DFT results

At the r2SCAN+rVV10 level, Pr4Bi3 (I-43d, no. 220) shows a vibrational free energy F_vib at T = 50 K of 14 meV atom⁻¹, a vibrational free energy F_vib at T = 100 K of 5 meV atom⁻¹, a vibrational free energy F_vib at T = 200 K of -28 meV atom⁻¹, a vibrational free energy F_vib at T = 298 K of -73 meV atom⁻¹, a vibrational free energy F_vib at T = 600 K of -256 meV atom⁻¹ and a vibrational free energy F_vib at T = 1000 K of -559 meV atom⁻¹.

At the r2SCAN+rVV10 level, Ba2MgAsP (Cmc2_1, no. 36) shows an average on-site force constant of Ba of 72 N/m, an average on-site force constant of Mg of 73 N/m, an average on-site force constant of As of 78 N/m and an average on-site force constant of P of 86 N/m.

At the r²SCAN level, the Si 2p photoelectron line of Sr5Si3 (I4/mcm, no. 140) (reference: silicon, in space group 227) shows a binding energy relative to the Fermi level of 97.62 eV, a ΔBE of -1.17 eV, an initial-state BE shift of -0.68 eV and a final-state part of the XPS binding energy shift of -0.48 eV.

According to r²SCAN, PrPt3B (P4mm, no. 99) has a temperature coefficient of resistivity at 300 K of 0.38 % per K, a ρ(77 K) of 1.4 micro-ohm cm, a lowest 8 nm nanowire resistivity among the three axes at 300 K of 37 micro-ohm cm, a current-weighted electron mean free path at 300 K of 38 nm, a Drude lifetime τ_D at T = 300 K of 42 fs and a Wiedemann–Franz electronic thermal conductivity at 300 K of 89 W/mK.

At the r2SCAN+U level, CuMnAsO6 (P-31c, no. 163) shows a formation enthalpy of -1.28 eV/atom.

Measurements on TaGe2 (P6222) find a resistivity of 35 μΩ cm (CrSi2 type, 298 K). At the r²SCAN level, TaGe2 (P6222) shows a resistivity ρ at 300 K of 44.0 micro-ohm cm.

According to PBEsol on HSE06 bands with spin–orbit coupling, electrons in CdZnTe2 (P-4m2) has an a-axis drift mobility (300 K) of 1300 cm² V⁻¹ s⁻¹ and a drift mobility along the c axis at 300 K of 1200 cm² V⁻¹ s⁻¹.

At the HSE06 with spin–orbit coupling level, electrons in Na2HgO2 (I4/mmm) shows a thermopower at 900 K for a doping level of 1e+18 cm⁻³ of -703 μV K⁻¹, a thermopower at 900 K for a doping level of 1e+19 cm⁻³ of -505 μV K⁻¹, a thermopower at 900 K for a doping level of 1e+20 cm⁻³ of -306 μV K⁻¹ and a thermopower at 900 K for a doping level of 1e+21 cm⁻³ of -113 μV K⁻¹.

At the r2SCAN and r2SCAN+rVV10 level, ordered MgSnAs1.5P0.5 (C2, no. 5) shows a largest linear electro-optic coefficient of 4.03 pm/V, a maximum electro-optic figure of merit n³r of 113 pm/V and a largest n³r divided by the dielectric constant along the field of 9.75 pm/V.

According to r2SCAN and r2SCAN+rVV10, BTe (R-3m) has a frequency of the highest polar LO mode of 521 1/cm.

At the r2SCAN+rVV10 and r2SCAN level, CaAl2Te4 (P4/nbm, no. 125) shows a Raman shift of the strongest line of 150 1/cm, a percentage share of the strongest Raman line in the spectrum's area of 51, a Raman scattering efficiency of the most intense mode of 6000 ×10⁻⁹ per cm per sr, a combined scattering efficiency of all Raman-active modes of 12000 ×10⁻⁹ per cm per sr and an average high-frequency dielectric constant ε_∞ of 7.15.

According to r2SCAN with spin–orbit coupling, hole carriers in ScCuSi (Pnma, no. 62) (remark: The undoped crystal's own electrons and holes change the coefficient by 10 μV/K or more up to 10²¹ per cm³ at 300 K, up to 10²¹ at 600 K and up to 10²¹ at 900 K, and the second set's often at heavier doping and lower temperature too. Those values hang on the overlap, and on giving electrons and holes the same relaxation time. r2SCAN can close a real gap. HSE06 gives these bands no gap) has a thermopower at 900 K for a doping level of 1e+18 cm⁻³ of 5 μV K⁻¹, a thermopower at 900 K for a doping level of 1e+19 cm⁻³ of 5 μV K⁻¹, a thermopower at 900 K for a doping level of 1e+20 cm⁻³ of 6 μV K⁻¹ and a thermopower at 900 K for a doping level of 1e+21 cm⁻³ of 17 μV K⁻¹.

According to r2SCAN+rVV10, RbGdS2 (R-3m, no. 166) has a specific heat at constant volume at 298 K of 0.307 J/(g K).

At the r²SCAN level, LaCrOS2 (Pnma) (at 300 K) shows a lattice thermal conductivity (k_L) of 7.0 W/mK, an isotopically pure lattice thermal conductivity of 7.1 W/mK, a κ_L at 100 nm grain size of 4.6 W/mK, a thermal diffusivity of the lattice of 3.5 mm²/s, a C_V/V of 2.04 MJ/(m³ K) and an anharmonic phonon line width in % of frequency (heat-capacity-weighted average) of 0.94.

According to r²SCAN, wurtzite-stannite Li2CdGeS4 has an effective e_33 along the optimum direction of 0.32 C/m², a maximum longitudinal piezoelectric strain constant of 6.5 pC/N, a maximum piezoelectric strain constant in shear of 11.2 pC/N, an absolute hydrostatic piezoelectric constant d_h of 0.8 pC/N, a maximum longitudinal piezoelectric voltage coefficient of 90.9 mV m/N and a max. thickness-mode k² of 1.9 %.

At the r²SCAN level, Ba3CaRuO6 (R-3c) shows a d_NN(Ru–O) of 2.04 Å, a d_NN(Ca–O) of 2.36 Å and a d_NN(Ba–O) of 2.69 Å.

According to r²SCAN, Ba3MgNb2O9 (P-3m1) has a Frohlich mass (hole) of 1.9 mₑ and a Fröhlich-model mass m* of conduction electrons of 0.93 mₑ.

At the r²SCAN level, BaTb2O4 (Pnma, no. 62) (remark: without LO-TO splitting) shows a maximum zone-center phonon frequency (no LO-TO splitting) of 576 1/cm.

At the r²SCAN level, ordered Ga0.25Al0.75N (Pm, no. 6) (at a temperature of 600 K) shows a phonon frequency below which 50% of the heat is carried of 112 1/cm and a phonon frequency below which 90% of the heat is carried of 338 1/cm.

According to r²SCAN, LaOS (Cmce, no. 64) (at a temperature of 300 K) has a κ_L along a in a single 100 nm grain of 2.0 W/mK, a grain-interior phonon thermal conductivity parallel to b at 100 nm grain size of 5.0 W/mK and a single-grain lattice thermal conductivity κ_l (c axis, 100 nm grain) of 4.8 W/mK.

According to HSE06 with spin–orbit coupling, chalcopyrite copper gallium ditelluride (I-42d, no. 122) has a thermoelectric power of the undoped crystal parallel to the a axis at 600 K of -349 μV K⁻¹, a thermoelectric power of the undoped crystal parallel to the a axis at 900 K of -199 μV K⁻¹, an intrinsic Seebeck coefficient along the c axis at 600 K of -236 μV K⁻¹ and an intrinsic Seebeck coefficient along the c axis at 900 K of -85 μV K⁻¹.

Experiment gives Ca2SiO4 (P21/c) a density of 3.32 g/cm³ (β (larnite), 298 K, neutron powder diffraction). According to r²SCAN, Ca2SiO4 (calcium orthosilicate) (P2_1/c, no. 14) has an energy above the hull (EAH) of 7 meV atom⁻¹, a crystal binding energy relative to isolated atoms of 6.21 eV/atom and a ρ of 3.04 g/cm3.

At the r²SCAN level, GaAl(BO3)2 (R-3) (at 300 K) shows a phonon frequency below which 50% of the heat is carried of 131 1/cm and a phonon frequency below which 90% of the heat is carried of 351 1/cm.

At the r2SCAN with spin–orbit coupling level, n-type conduction in Mg2TiSnO6 (R3, no. 146) shows a thermopower at 300 K for a doping level of 1e+18 cm⁻³ of -666 μV K⁻¹, a thermopower at 300 K for a doping level of 1e+19 cm⁻³ of -468 μV K⁻¹, a thermopower at 300 K for a doping level of 1e+20 cm⁻³ of -274 μV K⁻¹ and a thermopower at 300 K for a doping level of 1e+21 cm⁻³ of -110 μV K⁻¹.

According to r²SCAN, Cs2NaAsO4 (P21/m) (at 300 K) has a κ_L along a in a single 100 nm grain of 0.73 W/mK, a grain-interior phonon thermal conductivity parallel to b at 100 nm grain size of 0.80 W/mK and a single-grain lattice thermal conductivity κ_l (c axis, 100 nm grain) of 0.64 W/mK.

According to r²SCAN, Dy2SnS5 (Pbam, no. 55) (remark: without LO-TO splitting) has a maximum zone-center phonon frequency (no LO-TO splitting) of 349 1/cm.

At the r2SCAN with spin–orbit coupling level, hole carriers in BiCuSCl2 (Cmcm, no. 63) (remark: The undoped crystal's own electrons and holes change the coefficient by 10 μV/K or more up to 10¹⁹ per cm³ at 600 K and up to 10²⁰ at 900 K, and the second set's often at heavier doping and lower temperature too. Those values, of which some even have their sign reversed, hang on the gap, and on giving electrons and holes the same relaxation time. r2SCAN usually makes a gap too narrow. HSE06 gives these bands a gap of 1.26 eV) shows a thermopower at 300 K for a doping level of 1e+18 cm⁻³ of 670 μV K⁻¹, a thermopower at 300 K for a doping level of 1e+19 cm⁻³ of 473 μV K⁻¹, a thermopower at 300 K for a doping level of 1e+20 cm⁻³ of 280 μV K⁻¹ and a thermopower at 300 K for a doping level of 1e+21 cm⁻³ of 113 μV K⁻¹.

According to HSE06 with spin–orbit coupling, Y2AgP2O (C2/m) has an undoped Seebeck coefficient at 300 K of -37 μV K⁻¹, an undoped Seebeck coefficient at 600 K of -17 μV K⁻¹ and an undoped Seebeck coefficient at 900 K of -6 μV K⁻¹.

According to r²SCAN, M-yttrium orthotantalate has a percent change in lattice parameter a per 1% change in volume of 0.29, an axial strain ε_b (%) at a volume strain of 1% of 0.46 and a Δc/c_0 in percent at a ΔV/V_0 of 1% of 0.24.

At the HSE06 with spin–orbit coupling level, n-type conduction in BiSc(BO3)2 (R-3, no. 148) shows a thermopower at 900 K for a doping level of 1e+18 cm⁻³ of -788 μV K⁻¹, a thermopower at 900 K for a doping level of 1e+19 cm⁻³ of -590 μV K⁻¹, a thermopower at 900 K for a doping level of 1e+20 cm⁻³ of -392 μV K⁻¹ and a thermopower at 900 K for a doping level of 1e+21 cm⁻³ of -196 μV K⁻¹.

At the r²SCAN level, BaTb2PdO5 (P4/mbm, no. 127) (at a temperature of 300 K) shows a lattice thermal conductivity (k_L) of 3.3 W/mK, an isotopically pure lattice thermal conductivity of 3.3 W/mK, a κ_L at 100 nm grain size of 2.7 W/mK, a thermal diffusivity of the lattice of 1.3 mm²/s, a C_V/V of 2.48 MJ/(m³ K) and an anharmonic phonon line width in % of frequency (heat-capacity-weighted average) of 2.9.

According to r2SCAN and r2SCAN+rVV10, Pb3O2I2 (Pnma, no. 62) has an electronic contribution to the dielectric constant of 5.86, an ε_ion of 11.9, an index of refraction (n) of 2.42, a birefringence Δn of 0.038, a R (below E_g) of 0.172 and an electronic polarisability of 29.4 Å³ per formula unit.